Simulation summary

vitreous CaMgSi2O6, reaction Ca-O + HF → Ca-F + H-O of one molecule with one Ca-O bond, reacting Ca–O bond of 2.31 Å, one selected for a low-lying TS, attacked Ca 6-fold coordinated by O, leaving O with 1 Si and 2 Ca neighbours at 108° and 132° to the bond, product state
functional: r2SCAN+rVV10
remark: a learned potential made the glass; other bonds change too; the molecule falls apart with no barrier; the attacked bond doesn't fully break
distance of the departing oxygen atom from the attacked calcium atom: 2.51 Å
internuclear distance r between the attacked calcium and the fluorine of the attacking molecule: 2.28 Å
F–H distance (F from the molecule, H the transferred atom): 2.29 Å
distance of the transferred hydrogen atom from the leaving oxygen atom: 1.05 Å